DFT results

* nitrogen substituting for oxygen in amorphous InGaZnO4 with a low density of 5.24 g/cm³, O site, first coordination shell in the undefected structure: 2 Ga (1.81, 1.86 Å) + 1 Zn (2.00 Å): r²SCAN (remark: a learned potential made the glass; not checked against measurements, and a related check on crystals missed; a single hole may be bound too weakly; one site in one model; includes a lasting rearrangement of the glass; in a larger cell the conduction band may take its electrons) effective correlation energy U 1.46 eV
* near-interface V_O at the 4H-SiC(1-100)/SiO2 interface, interface 2, depth 2.6 Å into a-SiO2, 2 silicon neighbors: r²SCAN (remark: one site in one model; the same calculation in HSE06 missed its lab check) effective correlation energy U (charge +1) -0.48 eV
* an O vacancy near the interface of HfO2 on Si(001), 2.7 Å into the amorphous HfO2 from interface 1, the upper (001) face of Si against HfO2, at a site bonded to 3 Hf: r²SCAN (remark: one site in one model; a nearby site is lower; a lower state of another sort isn't counted; not converged with the cell's size; a lower structure may be missing; the same calculation in HSE06 missed its lab check) effective correlation energy U (charge +1) -0.26 eV
* interstitial O2 molecule in a-InZnO with In:Zn = 1:3, site beside a cavity, triplet O2 when q = 0, no metal–O bond at either end: r²SCAN (remark: a learned potential made the glass; not checked against measurements, and a related check on crystals missed; one site in one model; in a larger cell the conduction band may take its electrons) effective correlation energy U -0.16 eV
* self-trapped holes (a peroxide at charge +2) in amorphous In-Ga-Zn oxide (In:Ga:Zn = 4:1:1), on atoms within a few Å of an O site at the top of the valence band, originally bonded to Zn at 1.98 Å, In at 2.05 Å, In at 2.13 Å: r²SCAN (remark: a learned potential made the glass; not checked against measurements, and a related check on crystals missed; a single hole may be bound too weakly; one site in one model; the holes would rather be in the valence band) effective correlation energy U -0.45 eV
* peroxo defect of charge +2 arising from hole self-trapping in noncrystalline In-Zn oxide (In:Zn molar ratio 1:1), on atoms at most a few Å from an O site at the VB maximum, starting bond distances to Zn/Zn/In = 1.90/1.92/2.13 Å: HSE (remark: a learned potential made the glass; not checked against measurements, and a related check on crystals missed; a single hole may be bound too weakly; one site in one model; includes a lasting rearrangement of the glass) effective correlation energy U -0.84 eV
* interstitial molecular O2 in amorphous In-Ga-Zn-O with In:Ga:Zn of 3:1:1, site beside a cavity, triplet O2 when q = 0, no metal–O bond at either end: HISS (remark: a learned potential made the glass; not checked against measurements, and a related check on crystals missed; one site in one model) effective correlation energy U 0.14 eV
* interstitial H near the Si(110)/SiO2 interface, depth 0.0 Å in Si (interface 2), bonded to 1 O in charge state +1 and to 1 Si in charge state -1: TASK (remark: one site in one model; a charge may be bound only by the small cell; its depth differs with its charge; the same calculation in HSE06 missed its lab check) effective correlation energy U (charge 0) -0.36 eV
* interstitial molecular O2 in amorphous In-Ga-Zn-O with In:Ga:Zn of 3:2:1, site beside a cavity, triplet O2 when q = 0, no metal–O bond at either end: r²SCAN (remark: a learned potential made the glass; not checked against measurements, and a related check on crystals missed; one site in one model) effective correlation energy U 0.23 eV
* N on O's site in amorphous In-Ga-Zn oxide (In:Ga:Zn = 10:1:1), at an O site originally bonded to In at 2.01 Å, In at 2.12 Å, In at 2.14 Å: r²SCAN (remark: a learned potential made the glass; not checked against measurements, and a related check on crystals missed; a single hole may be bound too weakly; one site in one model) effective correlation energy U 0.41 eV
* Al-site In near the a-Al2O3/a-InGaZnO4 interface, interface 1, depth 0.2 Å into a-InGaZnO4, 5 oxygen neighbors: HISS (remark: one site in one model; the same calculation in HSE06 missed its lab check) effective correlation energy U (charge +1) -1.06 eV
* peroxo defect of charge +2 arising from hole self-trapping in noncrystalline In-Ga oxide (In:Ga molar ratio 1:2), on atoms within a few angstroms of one oxygen site at the valence band top, originally bonded to gallium atoms at 1.85, 1.89 and 1.92 Å: r²SCAN (remark: a learned potential made the glass; not checked against measurements, and a related check on crystals missed; a single hole may be bound too weakly; one site in one model) effective correlation energy U -0.49 eV